First-principles data

crystal, symmetry, system, functional, remark, result
amorphous oxide with a metal composition of In:Ga:Zn = 3:1:2, -, "O atom (neighbours Ga at 1.89 Å (which has 4 O), In at 2.10 Å (5 O), In at 2.18 Å (6 O), In at 2.33 Å (5 O); 2.7 Å from the defect) at interstitial H (charge -1; as H on metal; nearest metals In at 1.9 Å, In at 2.0 Å, Zn at 2.3 Å, Zn at 2.8 Å and In at 3.2 Å)", HSE06 on r2SCAN geometries, such values missed their lab check; a learned potential made the glass; usually not the lowest form at this charge, electric quadrupole coupling constant C_Q of the O-17 nucleus 2.93 MHz; electric-field-gradient (EFG) asymmetry η 0.76
RhCl(CO)2 adsorbed on Rh(211) precovered with 10.3 B per nm², -, 1.07 nm² cell, rev-vdW-DF2, this method missed its lab check on clean surfaces; it may split as it lands, energy of adsorption (negative = exothermic) -4.04 eV
cubic diamond (C), -, "Mg interstitial defect (Mg_i), charge +2", PBEsol (partly with r2SCAN force constants) + T-matrix, "not checked against measurements; from a small supercell, whose images affect the defect strongly", "minimum resonant phonon-scattering frequency, sharp or broad, from the phase shifts δ(ω) 11 THz"
La_i in amorphous Nb2O5, -, "charge +3, Fermi level at mid-gap, mean over cells' lowest sites", r2SCAN+rVV10 on r2SCAN geometries, not checked against measurements; a learned potential made the glass; the glass settled further in some cells, solution energy with respect to elemental bulk La -9.07 eV; incorporation energy relative to an isolated La atom -13.29 eV
gas-phase protolysis SiH(N(CH3)2)3 + HCOOH → Si(N(CH3)2)3(OCHO) + H2, -, -, PBE0-D3(BJ)//ωB97X-D3(BJ), -, H(products) − H(reactants) at 298 K -97.8 kJ mol⁻¹
amorphous oxide with a metal composition of In:Ga:Zn = 1:4:1, -, "O atom (neighbours Ga at 1.83 Å (which has 4 O), Ga at 1.92 Å (4 O), Ga at 2.15 Å (5 O)), defect-free, quenched sample 2, 1 eV broadening, energy scale calibrated to ZnO's measured peak", LAK with a full core hole on r2SCAN geometries, not checked against measurements; a learned potential made the glass, "O K-edge XANES peak height (absolute cross section, peak 1 of 2) 1.05 Mb; σ_peak (O K-edge, 2nd of 2 peaks) 0.61 Mb"
α-cristobalite SiO2(101) with a single-silanol surface concentration of 4.9 × 10¹⁴ cm⁻², -, "reaction O-H* + BF3 → O-BF2* + HF (first ligand exchange), 1.63 nm² cell", transition-state theory on rev-vdW-DF2//r2SCAN+rVV10, r2SCAN+rVV10 missed its lab check on barriers, log10 of the first-order rate constant in s⁻¹ for barrier crossing from the adsorbed state at 300 °C 7.3; log10 of the first-order rate constant in s⁻¹ for barrier crossing from the adsorbed state at 400 °C 7.9
"initially bare α-Al2O3(1-102), after adsorbing 12.3 HF per nm²", -, "reaction HF(g) → HF(surface, split or whole), 1.22 nm² cell", HSE06//r2SCAN+rVV10, "not checked against measurements; a rebuilt layer, which a real surface needn't reach", "cumulative average reaction energy up to this coverage, starting from zero -1.52 eV; mean differential reaction energy over the coverage step from 8.2 per nm² to this coverage -0.70 eV"
the first transition state in the aqueous cleavage of the Si-N bond of Si(NH2)(OH)2-NH2 (a cluster model of silicon nitride) by HF with H3PO4, -, "3 further explicit waters, etchant at 1 mol/L, its parts already together, associative path; at this point: Si-O forms", B3LYP-D4/C-PCM, -, r(Si–N_leaving) 1.839 Å; magnitude of the unstable-mode frequency 70 cm-1; internuclear distance of the nascent Si–O bond 2.654 Å; ∠(incoming group···central atom–leaving group) 169 deg
amorphous Ga-Zn mixed oxide with a molar Ga-to-Zn ratio of 5:1, -, "O atom (bonded to 3 Ga; 3.43 Å from the defect) at interstitial H (charge -1; as a hydroxyl; nearest metals Zn at 2.5 Å, Ga at 2.5 Å, Ga at 2.5 Å, Ga at 2.6 Å and Ga at 2.8 Å)", LAK on r2SCAN geometries, such values missed their lab check; a learned potential made the glass; metals trap two of the electrons; includes a lasting rearrangement of the glass, electric quadrupole coupling constant C_Q of the O-17 nucleus 4.48 MHz
surface step SiCl4* → SiCl3* + Cl* on the Ni termination of δ-Ni2Si(100) (cell axes b < a < c) covered beforehand with 2.9 PF3 per nm², -, 1.05 nm² cell, harmonic transition-state theory on r2SCAN+rVV10//rev-vdW-DF2, "the same calculation in rev-vdW-DF2 missed its lab check on clean surfaces' barriers; the layer rearranges into a higher form than its reference, and a lower one may exist; any barrier to entering the layer is left out; the saddle is mainly another motion than the bond's breaking", "log10 of the reactive uptake coefficient at 300 °C, excluding site blocking by the layer -2.2"
wurtzite GaN, -, "Re atom occupying a Ga lattice site (ReGa), charge +3, spin 1/2, about Cs symmetry, nucleus: Ga with 4 N at 1.91 to 2.08 Å, 3.25 Å from the atom with the most spin, mean of 2 alike", PBEsol on HSE06 geometries, -, e²qQ/h for ⁶⁹Ga 41.3 MHz; spin density integrated over the atom's Voronoi cell 0.013 electrons
Ta2C, "P-3m1, trigonal", "F_i migration, in the slowest direction, along [001]", r2SCAN + harmonic transition-state theory, "not checked against measurements; one saddle of the network is mostly a move of host atoms, with an assumed prefactor", "log10 of the diffusion coefficient in m²/s at 100 °C -76.2; log10 of the diffusion coefficient in m²/s at 400 °C -44.5; log10 of the diffusion coefficient in m²/s at 800 °C -29.8; Arrhenius activation energy Ea of diffusion at 400 °C 5.26 eV; log10 D0 (D0 in m²/s, T = 400 °C) -5.1"
bare (100)-oriented TiN surface, -, "ordered monolayer of the phosphonic acid C6H2F5O3P (R-PO(OH)2 → RPO3H* + ½ H2, R = pentafluorophenyl), 3.74 molecules per nm², 2 per cell", BEEF-vdW on rev-vdW-DF2 geometries, not checked against measurements, "per-molecule reaction energy ΔEr (from the uncoated surface and gaseous reactant, ΔEr < 0 favorable) -2.89 eV; φ (uncoated substrate) 3.15 eV"
baddeleyite (ZrO2), -, "Ir atom occupying a Zr lattice site (IrZr), charge +1, spin 1, about C1 symmetry, nucleus: O with 1 Ir at 1.98 Å and 2 Zr at 2.20 to 2.22 Å, 1.98 Å from the atom with the most spin", r2SCAN on HSE06 geometries, the ground state is unsure; in a test radical the isotropic part was over 25% off the all-electron value, isotropic ¹⁷O HFCC -8.13 MHz; ¹⁷O dipolar hyperfine coupling T (A∥ = a_iso + 2T) -9.72 MHz
"Si(100)-(2×1), with one Cl on each dimer atom", -, "etch step Cl2(g) → Cl (on a further Si) + Cl (on a further Si and its neighbour Si), with the surface's Si-Si parted (the first reaction of Cl2 near the C-Si dimer bond of (*Si)2(*SiCl)CCl; C in place of the reacting Si atom), 1.18 nm² cell", HSE06-D3(BJ)//r2SCAN+rVV10, not checked against measurements, ΔE_ads prior to reaction (< 0 when bound) -0.19 eV; relative energy of the product (separated reactants = 0) -1.36 eV
cubic Y2O3, -, "Hf-vacancy pair (HfY–VO), charge -1, on the Y site with 6 O at 2.25 to 2.33 Å, atom: Hf with 5 O at 2.07 to 2.39 Å, part of the defect", HSE06 ΔSCF on r2SCAN geometries, "such values missed their lab check, which had only other elements; the frozen core may make Hf's shifts 10 to 20% too large", Hf 4f BE shift referenced to the hafnium-on-yttrium defect with charge +1 -2.04 eV
BP, F-43m, "(111) surface, 18.3 Å slab, cut between atomic planes 1.96 Å apart, with B outermost on one side and P on the other, reconstructed in a cell of 3.21 × 5.55 Å, on the side cut with B outermost, for the outermost P atom", DFT-r2SCAN, may depend on the slab's thickness, Bader effective charge Q -0.61 e; d_min(P-B) 1.881 Å
the reaction Mo(C6H6)2* + O* → Mo(cyclo[CCHCHCHCHCH])(C6H6)* + OH* on Mo(111), -, -, harmonic transition-state theory on rev-vdW-DF2, this method missed its lab check on barriers, "log10 of the forward rate constant in s⁻¹ at 200 °C, per site at unit coverages 4.8; log10 of the forward rate constant in s⁻¹ at 300 °C, per site at unit coverages 6.2; log10 of the forward rate constant in s⁻¹ at 400 °C, per site at unit coverages 7.2"
"reaction of W(CO)6 gas with 3 H2O2 gas to form solid tungsten, 6 CO2(g) and 3 H2(g)", -, -, CCSD(T) with measured sublimation enthalpies, -, reaction enthalpy ΔH at T = 298 K -10.34 eV
gaseous TaH3, -, name: tantalum trihydride, binary-encounter-Bethe (BEB) theory on G0W0 levels//ωB97X-D3(BJ), not checked against measurements, "kiz (Maxwellian, Te = 2 eV) 6e-16 m³/s; kiz (Maxwellian, Te = 3 eV) 3.6e-15 m³/s; kiz (Maxwellian, Te = 5 eV) 1.8e-14 m³/s; kiz (Maxwellian, Te = 10 eV) 7.3e-14 m³/s"
"a-Si2N2O slab carrying 1.7 NH2, 3.4 OH and 3.4 NH per nm² of surface", -, "etch step (*N)(*O)2SiF + HCl(g) → (*O)2SiClF···*NH (HCl adding across the Si-N back bond), at the Si that starts bonded to F at 1.59, O at 1.62, O at 1.62 and N at 1.70 Å, 1.18 nm² cell", RPBE//r2SCAN+rVV10, "not checked against measurements; one patch of a glass that a learned potential made; one site of one small amorphous model; the surface is metastable, as it has a lower form", ΔEr for the best of the sites examined (separated reactants to product) 0.24 eV
O interstitial near the SiO2/4H-SiC(11-20) interface, -, "0.6 Å into the amorphous SiO2 from interface 1, bonded to 2 Si at charge +2, bonded to 2 Si at charge -2", DFT-HSE06, one site in one model; a metastable level; the defect moves or rebonds away from this site; this method missed its lab check, E(+2/+1) − EV in terms of the 4H-SiC valence band edge 1.22 eV; (+2/+1) level below EC of 4H-SiC 1.91 eV; (+2/+1) charge transition level above the VBM of amorphous SiO2 3.62 eV; energy from the +2/+1 transition level up to the amorphous SiO2 CBM 3.85 eV; E(+1/0) − EV in terms of the 4H-SiC valence band edge 0.82 eV; (+1/0) level below EC of 4H-SiC 2.31 eV
second transition state (TS2) for breaking the Si-N bond of the Si3N4 model cluster Si(NH2)3-NH2 with OH⁻(aq), -, "1 further explicit water, etchant at 1 mol/L, associative path; at this point: H transfer", ωB97M-V/SMD//B3LYP-D4, -, Wiberg bond order between the central Si and the leaving N 0.73; IAO net charge q(Si) of the central atom 1.70 e; leaving N atom charge (IAO) -1.06 e
clean GaAs(110) surface, -, "reaction AsH2C(CH3)3(g) → AsHC(CH3)3* + H* (dissociative adsorption; AsHC(CH3)3 goes to the Ga atom and H to the As atom) at two bonded surface atoms (bare Ga and bare As), 1.35 nm² cell", RPBE//r2SCAN+rVV10, not checked against measurements, adsorption energy of the reactant before it reacts (negative values mean binding) -0.07 eV; product energy referenced to the separated reactants 0.13 eV
TiC, "Fm-3m, cubic", "vacancy-mediated Ge diffusion, on C's site, paired with a vacancy of C", RPBE on r2SCAN geometries, not checked against measurements; activation energies built on it missed their lab check, migration energy for three-dimensional diffusion 2.33 eV; energy of the highest solute–vacancy exchange transition state above the lowest-energy solute–vacancy pair 1.93 eV
m-phase HfO2 (P21/c) containing strontium at 6.25% and tantalum at 12.5% of all cations, -, "stress-free, one quasi-random Hf26Ta4Sr2O64 cell", HSE06 on r2SCAN+rVV10 geometries, not checked against measurements, theoretical band gap (counting any defect levels) 5.16 eV
the reactant complex of the gas-phase abstraction Ti(N(CH3)2)3Cp + OH → Ti(CH3NCH2)(N(CH3)2)2Cp + H2O, -, doublet, ωB97X-D3(BJ), -, entropy change from the isolated reactants at 298 K and 1 bar -161.5 J/(mol K); additional inter-reactant Ti–O bond distance 1.88 Å; Ti-O Mayer bond order (extra bond between the reactants) 1.10; sum of Hirshfeld atomic charges Σq over the fragment from reactant 1 0.21 e; spin density summed over the first reactant's atoms 1.01
"reaction in which H3PO4 cleaves the Hf–N bond of Hf(OH)3-NHHf(OH)3, a model fragment of an oxidised hafnium nitride surface, in an aqueous medium", -, "3 further explicit waters, etchant at 1 mol/L, a path on which the metal first binds the new group", ωB97M-V/SMD//B3LYP-D4, "this method missed its lab check; no saddle was found, so a constrained structure stands in for it; includes the metal's uptake of water; the metal may hold too few waters; forms with a further bridge, which can be much lower, were left out", ΔG(separated reactants → Hf-N cleavage TS3) at 25 °C -170.4 kJ mol⁻¹
Si-Si oxidation in the Si(OH)3-SiH2SiH3 silicon cluster model by H2O2(aq), -, "3 further explicit waters, etchant at 1 mol/L, multistep oxidation", r2SCAN-D4/SMD//B3LYP-D4, this method missed its lab check, ΔG‡ at 25 °C (maximum rise in G from the reactants or any prior minimum) 54.7 kJ mol⁻¹; decadic logarithm of the Eyring–Polanyi rate per bond in s⁻¹ at 25 °C with etchant at 1 mol dm⁻³ 3.2
"Fe interstitial in hydrogenated amorphous silicon nitride (a-SiN:H, 20 at.% H)", -, "charge 0, mean over cells", PBEsol on r2SCAN geometries, "not checked against measurements; the glass is a bond-switching model; an electronic state is unsure; the glass settles at the lowest site, which raises the barrier; a lower path may be missing; the guest binds to a flaw of the glass in some cells", barrier to diffuse 10 Å from its lowest-energy site 2.51 eV
Ni3Si, "Pm-3m, cubic", "vacancy-mediated Ga diffusion, on Ni's site, paired with a vacancy of Ni, rich limits set by the pure elements or spontaneous vacancies, ignoring other compounds", PBEsol on r2SCAN geometries, the same calculation in r2SCAN missed its lab check; an upper bound; diffusion in real samples may be far faster, "Ea for diffusion, equilibrium cv, Ni-rich 2.57 eV; Ea for diffusion, equilibrium cv, Si-rich 1.87 eV"